Computed values

* Ag2GaBSi2 [P-6m2]: LDA mean density of states in a window of roughly ±0.2 eV centred on EF 0.207 states/eV per atom
* SnSi2 [Imma], lattice parameters set to GeSi2 values: PBEsol mean density of states in a window of roughly ±0.2 eV centred on EF 0.136 states/eV per atom
* ilmenite-type AgBiO3, ε_biax = -0.8% in the (0001) plane: RPBE (remark: doubtful) mean density of states in a window of roughly ±0.2 eV centred on EF 0.212 states/eV per atom
* CuRuRhNi [F-43m], lattice parameters set to CuRuCoNi values: PBEsol (remark: doubtful) mean density of states in a window of roughly ±0.2 eV centred on EF 0.965 states/eV per atom
* Ta3Ge5 [Pmmm]: PBEsol mean density of states in a window of roughly ±0.2 eV centred on EF 0.480 states/eV per atom
* ordered GaTe0.6S0.4 [I4/mmm], under an applied pressure of 2 GPa: PBE+D3(BJ) mean density of states in a window of roughly ±0.2 eV centred on EF 0.340 states/eV per atom
* NbW2Mo [Pmmm]: LAK mean density of states in a window of roughly ±0.2 eV centred on EF 0.377 states/eV per atom, mean Fermi speed 7.919 10⁵ m/s
* MgY2NiAg [Cmmm], (100) in-plane biaxial strain of +4.5%, no out-of-plane cell relaxation: PBEsol (remark: doubtful) mean density of states in a window of roughly ±0.2 eV centred on EF 0.806 states/eV per atom
* MnFe2Co [P3m1]: PBE mean density of states in a window of roughly ±0.2 eV centred on EF 1.310 states/eV per atom, mean Fermi speed 2.807 10⁵ m/s
* CoCrSi2 [P21], +6.75% shear strain between [001] and [010]: PBE mean density of states in a window of roughly ±0.2 eV centred on EF 0.729 states/eV per atom, electron spin polarization in an energy window around EF -9.65 %, largest single-site spin moment (m_max) 0.453 μ_B, elastic strain energy 17.68 meV atom⁻¹, stress in shear 7.138 GPa
* Pd3Cu3Ge2 [R-3m], under an applied pressure of 4 GPa: PBE mean density of states in a window of roughly ±0.2 eV centred on EF 0.399 states/eV per atom
* GeSb2SeTe3 [R3m]: PBEsol (remark: doubtful) mean density of states in a window of roughly ±0.2 eV centred on EF 0.258 states/eV per atom
* MgEu [Pm-3m], -3% uniaxial strain parallel to [001]: r2SCAN (remark: doubtful) mean density of states in a window of roughly ±0.2 eV centred on EF 1.514 states/eV per atom, electron spin polarization in an energy window around EF 51.73 %
* fcc La [Fm-3m]: optB86b-vdW (remark: doubtful) mean density of states in a window of roughly ±0.2 eV centred on EF 1.912 states/eV per atom
* L10 PdNi: PBEsol mean density of states in a window of roughly ±0.2 eV centred on EF 1.640 states/eV per atom, mean Fermi speed 2.867 10⁵ m/s, electron spin polarization in an energy window around EF -73.63 %, VRH shear modulus G 81.27 GPa, E_VRH 215.8 GPa, elastic stiffness constant C11 318.8 GPa
* PtNiSi2 [Pmc21], ε_biax = +3% in the (100) plane: r2SCAN mean density of states in a window of roughly ±0.2 eV centred on EF 0.275 states/eV per atom